Formula  Space group  System  Functional  Remark  Result
HgIn4P4S  R3m  -  HSE06 hybrid DFT  -  calculated smallest direct band-gap energy E_g,dir 1.12 eV; calculated fundamental gap including spin–orbit effects 1.08 eV
Mg2IrGe  P63/mmc  -  r2SCAN meta-GGA  -  shear elastic modulus 65 GPa; E-modulus 163 GPa
Ce2Y2O7  Fd-3m  (331) slab  r2SCAN meta-GGA  may be polar  surface formation energy 0.57 J m-2
Hf2CdN  Cmcm  -  r2SCAN meta-GGA  -  shear elastic modulus 87 GPa; E-modulus 218 GPa
lithium calcium silicate (Li2CaSiO4)  I-42m  -  r2SCAN meta-GGA  -  ΔH_f -2.91 eV/atom
Ba3Ru2IrO9  R-3m  -  r2SCAN meta-GGA  -  volumetric mass density 7.55 g/cm^3; E_compound − E_competing phases -11 meV per atom; cohesive energy 5.41 eV/atom; electronic DOS g(E_F) 0.19 per eV per atom
Ti4C3N  R-3m  (01-18) surface  the study of adsorption in HSE06 (starting from r²SCAN's structures)  -  ΔE_Cl* (HSE06) -0.767 eV
Ta2S3  P21/m  -  r²SCAN+rVV10  -  volume per atom 17.5 Å³/atom
Zr3TlS  Cmcm  -  r²SCAN+rVV10  -  shear elastic modulus 40 GPa; E-modulus 109 GPa
LuBiO4  P4212  -  B3LYP  -  volume per atom 13.0 Å³/atom
UNi4Cu  F-43m  -  r2SCAN meta-GGA  -  ΔH_f -0.21 eV/atom
Sc3Ir4Ga8  Fm-3m  -  r2SCAN meta-GGA  -  shear elastic modulus 64 GPa; E-modulus 169 GPa
Ru15GeB24  P3m1  -  r2SCAN meta-GGA  -  net spin moment 0.00 Bohr magnetons per atom
Zr2NiGa8  P4/mmm  -  r2SCAN meta-GGA  -  incompressibility 109 GPa
Bi2Sb2Te2S  R-3m  (0001) slab  r²SCAN+D4  -  WF 4.77 eV
Sr7Mg16PdP16  Cm  -  r²SCANh  the magnetic order is undecided  net spin moment 0.00 Bohr magnetons per atom
monticellite (calcium magnesium orthosilicate)  Pnma  -  an optimally tuned hybrid (PBE-based)  -  calculated energy difference ΔE_g between the smallest direct and fundamental band gaps using the optimally tuned (OT) hybrid 0.00 eV; tuned SR EXX fraction 35.5 %; spread of the Wannier function used for tuning 1.13 Å²
Zn27O26Se  F-43m  -  HSE06 hybrid DFT  -  net spin moment 0.00 Bohr magnetons per atom
TiGe  Pnma  (001) slab  r2SCAN meta-GGA  on (001), with the saddle 0.29 eV below the gas  H2O dissociation barrier starting from the gas-phase molecule at the r2SCAN level 0.00 eV
Sm3SbO7  Cmcm  -  DFT (PBEsol)  -  hydrogenic donor ionization energy E_D 15.34 meV; effective donor Bohr radius a_D 17.4 Å; hydrogenic acceptor ionization energy E_A 91.02 meV; effective Bohr radius of a hydrogenic acceptor 3.5 Å; static permittivity ε_s in the screened Coulomb potential of a point charge 27.6
Tl24Zn7GeCl40  I-4m2  (110) surface  r2SCAN meta-GGA  -  surface formation energy 0.13 J m-2
La3SnN  Pm-3m  -  r2SCAN meta-GGA  -  volumetric mass density 6.83 g/cm^3; E_compound − E_competing phases -39 meV per atom; cohesive energy 5.11 eV/atom; electronic DOS g(E_F) 0.63 per eV per atom
Cu5GeO4  P21/c  (10-2) slab  r2SCAN meta-GGA  -  surface formation energy 0.52 J m-2
Ni3Sn  P63/mmc  (11-20) slab, no spin  r2SCAN meta-GGA  -  surface formation energy 1.74 J m-2